Calculated properties

Calculations on the hafnium oxide (010) [Pbca]/cubic Sc4C3(100) interface with r²SCAN+rVV10 yield an interfacial dipole energy of 0.33 eV.
With HSE, we obtain for a Cl–Hf defect pair (Cl(O)–Hf(Al)) in sapphire (Al2O3) a total magnetisation (charge state +2) of 0 μ_B and a total magnetisation (charge state +1) of 1 μ_B.